First-principles data

crystal  space group  method  m<sub>spin</sub>(Sc) [Bohr magnetons]  m<sub>spin</sub>(Co) [Bohr magnetons]
Sc<sub>2</sub>Co  I4/mcm  optB86b-vdW  0.00  0.00